At the r2SCAN ΔSCF on r2SCAN+rVV10 geometries level, a P atom (bonded to 3 H, and to Ni of the surface) of intact adsorbed PH3 on clean NiSi(010) slab (Miller indices referred to the Pnma cell with b shortest) (adsorption density 0.89 nm⁻²) (remark: its lab check passed, but had no case like this; the thin slab distorts; the surface is metastable, as it has a lower form; at best metastable, as a reacted form is lower) shows a core-level P 2p3/2 binding energy (from the Fermi level, calibrated to one measured line) of 130.86 eV.
At the rev-vdW-DF2 level, C$_{6}$H$_{6}$ on Si-terminated Mo$_{5}$Si$_{3}$(110) shows a zero-point energy change on adsorption of -0.04 eV, a net Bader charge on the adsorbate of -1.42 e, a work function change on adsorption (one adsorbate per 1.01 nm²) of -0.64 eV and a highest harmonic wavenumber of the adsorbate of 3087 cm-1.